bare Co(0001), surface Co atom (bonded to 9 Co, and to O of the adsorbate; 0.1 Å above the adsorbate-free surface's top heavy atom; one of 4 alike) beside reacted H2O2 (split into 2 × OH (on Co)), coverage 1.19 per nm² | r2SCAN+rVV10 (remark: other products may be lower) | shortest bond length Co-Co: 2.38 Å | longest bond length Co-Co: 2.63 Å | bond length Co-O (to the adsorbate): 1.98 Å